Simulation summary

crystal; symmetry; system; functional; remark; result
intermediate in the gas-phase exchange of ligands between ZrCl4 and BH3 to give ZrHCl3 and BH2Cl; -; spin singlet, original and newly formed bonds coexisting; ωB97X-D3(BJ); -; "boron–chlorine distance for the bond that the reaction forms 1.93 Å; Mayer bond index of the B-Cl bond that the reaction creates 0.81"
bond cleavage in MoOCl2* yielding MoCl2* and O* on the Mo/N-terminated (001) facet of β-phase Mo2N; -; -; RPBE//rev-vdW-DF2; this method puts whole depositions too far uphill; ΔE of reaction with adsorbates at infinite separation 0.50 eV
two-atom system of uncharged Kr and Sr in free space; -; lowest-energy state found, zero impact parameter, as a function of c.m. collision energy; scalar-relativistic LDA; not checked against measurements; "internuclear separation at closest approach for E = 1000 eV 0.628 Å; internuclear separation at closest approach for E = 3000 eV 0.4461 Å"
Ca2ZrO4 member of the Ruddlesden-Popper homologous series; -; (001) thin film, +2% biaxial epitaxial strain, Pbca symmetry; r²SCAN+rVV10; not checked against measurements; "Zr-site ECoN 5.9; greatest distance of any Zr atom from its ideal site 0.00 Å; greatest distance of any O atom from its ideal site 0.68 Å"
am-SiO2 with a surface concentration of 4.1 Si-CH3 moieties per nm²; -; "surface Si atom (bonded to 2 O and C, and to O of the adsorbate; 1.5 Å below the adsorbate-free surface's top heavy atom) beside adsorbed atomic O, adsorbed at an areal density of 0.69/nm²"; r²SCAN+rVV10; "one small patch, and a learned potential made the glass; at best metastable, as a reacted form is lower; a bond of the surface opens"; "shortest Si-O bond distance 1.60 Å; maximum bond distance r_max(Si–O) 1.65 Å; Si-C bond distance 1.83 Å; distance from surface Si to the bonded O atom of the adsorbate 1.69 Å"
C2H6 surface species on a NbSi2(10-12) slab with silicon termination; -; -; detailed balance with unit sticking on optB88-vdW//rev-vdW-DF2; the same calculation in rev-vdW-DF2 missed its lab check on binding energies; "base-10 logarithm of the desorption rate constant in s⁻¹ at 200 °C 11.2; base-10 logarithm of the desorption rate constant in s⁻¹ at 300 °C 11.5; base-10 logarithm of the desorption rate constant in s⁻¹ at 400 °C 11.8"
AlZnY; P63/mmc, hexagonal; crystal structure from r2SCAN; r²SCAN + spin-orbit coupling + Boltzmann transport with a constant relaxation time; the same calculation in r2SCAN missed its lab check on Hall coefficients for a constant mean free path; "ordinary RH at 295 K (H ∥ a, low-field limit, negative if electron-like) 1.08 ×10⁻¹⁰ m³/C; low-field ordinary Hall coefficient RH at 295 K for B ∥ c 3.01 ×10⁻¹⁰ m³/C; directionally averaged low-field Hall coefficient R0 at T = 295 K 1.72 ×10⁻¹⁰ m³/C"
non-crystalline InGaZnO4; -; "Ga atom (with a share of the trapped electrons; neighbours O at 1.84, 1.87 and 1.88 Å; nearest metal In at 2.63 Å; 5.1 Å from the defect) at interstitial H (charge -1; as a hydroxyl; nearest metals Zn at 2.3 Å, Ga at 2.3 Å, In at 2.6 Å, Ga at 2.7 Å and Ga at 3.2 Å)"; LAK ΔSCF on r²SCAN geometries; "not checked against measurements; a learned potential made the glass; it may ionize in a larger cell; metals trap two of the electrons, and in HSE06 such forms are almost never as stable as charge +1; includes a lasting rearrangement of the glass; without the cell's charged background, about 0.2 eV higher per unit of positive charge"; Ga 2p BE shift vs. mean Ga BE of the defect-free film -1.00 eV
In3Mg; Pm-3m, cubic; -; RPBE + Boltzmann transport; the same calculation in r2SCAN missed its lab check; "electron-phonon resistivity ρe-ph at T = 295 K 9.49 μΩ-cm; electron-phonon resistivity ρe-ph at T = 373 K 12.2 μΩ-cm; electron-phonon resistivity ρe-ph at T = 673 K 22.9 μΩ-cm"
NiSi; Pnma, orthorhombic; structure type MnP, b < a < c, biaxial tension with εxx = εyy and σzz = 0, z ⊥ (100); r²SCAN; -; "stored elastic energy when biaxially strained by 0.8% 1.3 meV per atom; stored elastic energy when biaxially strained by 2% 8.0 meV per atom; stored elastic energy when biaxially strained by 4% 29.3 meV per atom; stored elastic energy when biaxially strained by 5% 45.0 meV per atom; stored elastic energy when biaxially strained by 6% 63.0 meV per atom; stored elastic energy when biaxially strained by 6.7% 76.2 meV per atom"
zinc-blende GeSi; F-43m; Ni on Si's site, ordered model, neutral; PBEsol (partly with r²SCAN force constants) + T-matrix and Boltzmann transport; "the same calculation in r2SCAN missed its lab check; rough, as it's largely extrapolated to long waves; rough, as its electronic state depends on the k-points; the real, disordered material conducts heat much less well; the force constants are rough; sensitive to a small gap between the defect's levels"; phononic thermal conductivity at 300 K with 1 × 10²¹ defects per cubic centimetre 5.85 W/(m K)
a-In–Ga–Zn–O with cation ratio In:Ga:Zn = 4:1:1; -; "O atom (neighbours In at 2.10 Å (which has 5 O), In at 2.12 Å (5 O), In at 2.12 Å (5 O), In at 2.52 Å (6 O); 2.74 Å from the defect) at an O vacancy (charge +2; the missing O was bonded to 3 In and 1 Zn; nearest metals In at 2.3 Å, In at 2.4 Å, In at 2.4 Å, Zn at 2.7 Å and Ga at 3.6 Å), spectrum broadened by 1 eV, photon energies calibrated using the experimental ZnO peak"; r²SCAN with a full core hole; "such values missed their lab check; a learned potential made the glass; includes a lasting rearrangement of the glass"; "onset energy of the oxygen K-edge NEXAFS spectrum at the 0.25 Mb level 531.08 eV; E_centroid (O K-edge XAS, 528–548 eV) 538.24 eV; 1st peak energy in O K-XANES (of 4 peaks) 533.2 eV; O K-edge absorption peak energy (2nd of 4 peaks) 536.6 eV; O K-edge XAS peak energy E_peak (3rd of 4) 538.9 eV; O K-edge XAS peak position (4th of 4 peaks) 542.3 eV"
SF6 adsorbed on fluorinated monoclinic ZrO2(-111), with 18.0 F per nm²; -; coverage 0.75 per nm², intact; r²SCAN+rVV10; the surface is metastable, as it has a lower form; "slab deformation energy 0.02 eV; E(adsorbate in adsorbed geometry) − E(relaxed free adsorbate) 0.01 eV; interaction energy of adsorbate and substrate frozen in their adsorbed geometries -0.39 eV; ΔEc,nl on adsorption (nonlocal dispersion term) -0.27 eV"
diamond-cubic Ge; Fd-3m, cubic; C–H complex (C_Ge–H_i), C_3v configuration in the -1 charge state, lattice constants fixed at measured values; RPBE; -; defect bond length d_C-H from a single-k-point calculation in the 64-site supercell 1.113 Å
a-In–Ga–Zn–O with cation ratio In:Ga:Zn = 5:1:6; -; O atom (bonded to 2 In, 1 Ga and 1 Zn at 1.83 to 2.43 Å), quenched sample no. 2, free of defects; r²SCAN; "such values missed their lab check; a learned potential made the glass"; "C_Q(¹⁷O) 3.57 MHz; EFG asymmetry parameter η 0.35"
SiH* → H* + Si* on F-precovered Ru(0001) (11.8 F/nm²); -; in-plane cell area 1.02 nm²; harmonic transition-state theory on optB88-vdW//rev-vdW-DF2; "the same calculation in rev-vdW-DF2 missed its lab check on clean surfaces' barriers; an adsorbed state may be short-lived; only an estimate, as no saddle converged"; "base-10 logarithm of the forward reaction rate constant in s⁻¹ at 200 °C 5.4; base-10 logarithm of the forward reaction rate constant in s⁻¹ at 300 °C 6.7; base-10 logarithm of the forward reaction rate constant in s⁻¹ at 400 °C 7.6"
the gas-phase reaction CoF3 → CoF2 + F; -; -; r²SCAN-D4//PBE0-D3(BJ); the program warned about an electronic state; reaction enthalpy for bond cleavage at 298 K 344.6 kJ mol⁻¹
the gas-phase dissociative ionization e⁻ + LaBr → La⁺ + Br + 2 e⁻; -; -; CCSD(T)//ωB97X-D3(BJ); "not checked against measurements; includes a large, rough spin-orbit shift; a ground state's spin is unsure; an atom's spin-orbit lowering may be too small"; thermochemical onset at 0 K 10.01 eV
transition state 1 of the Si(OH)3-OSi(OH)3 + OH⁻ reaction in water (Si–O scission, cluster model of SiO2); -; "no further explicit waters, etchant at 1 mol/L, associative path; at this point: Si-O forms and H transfer"; ωB97M-V/SMD//B3LYP-D4; -; "Si–O(leaving group) Wiberg bond index 0.68; intrinsic atomic orbital (IAO) charge on the Si center 1.89 e; IAO charge on the leaving O -1.04 e; forming-bond Si–O Wiberg index 0.34"
ZB InP; -; Ga–vacancy pair moving on the In sublattice, path: the lowest for long-range travel, charge -3; r²SCAN; this method missed its lab check; "migration barrier at a hydrostatic volumetric strain of -1.5% 2.258 eV; migration barrier at a hydrostatic volumetric strain of +1.5% 2.262 eV; lowest migration barrier over all orientations under -2% biaxial strain in the (001) plane 2.065 eV; lowest migration barrier over all orientations under +2% biaxial strain in the (001) plane 2.117 eV; minimum hopping barrier among orientations at ε = -1% under uniaxial stress σ ∥ [110] 2.205 eV; minimum hopping barrier among orientations at ε = +1% under uniaxial stress σ ∥ [110] 2.241 eV"
antipolar orthorhombic Pbca Hf0.5Zr0.5O2 with an antimony cation fraction of 18.8% and a compensating oxygen-vacancy concentration of 4.69% of O sites; -; fully relaxed, single Hf13Zr13Sb6O61 SQS; r²SCAN+rVV10; "not checked against measurements; the antipolar phase is strongly distorted"; "shortest pseudocubic lattice parameter 5.052 Å; intermediate axis length of the pseudocubic unit cell 5.120 Å; largest pseudocubic lattice parameter 5.306 Å"
two-atom system of uncharged Y and Re in free space; -; lowest potential curve found, separated-atom asymptote set to zero; scalar-relativistic Hartree-Fock; "not checked against measurements; lacks spin-orbit coupling, which matters here"; "V(r = 1.1 Å) 143.1 eV; V(r = 1.2 Å) 90.28 eV; V(r = 1.3 Å) 57.40 eV; V(r = 1.4 Å) 36.70 eV; V(r = 1.5 Å) 23.74 eV; V(r = 1.6 Å) 15.28 eV"
atomic Cl adsorbed on β-Si3N4(0001) with 6.0 Cl and 6.0 NH per nm²; -; areal density of adsorbates: 0.67 nm⁻²; rev-vdW-DF2//r²SCAN+rVV10; not checked against measurements; "adsorption energy (negative if bound) -0.47 eV; ΔE_ads relative to ½ Cl2(g) 0.94 eV"
fcc Ag; -; Co-vacancy complex (CoAg–VAg), in the most stable geometry along its diffusion pathway; r²SCAN; -; "site-projected magnetic moment at the solute, μ_solute 2.0 μB; defect-induced magnetic moment change ΔM 2.0 μB"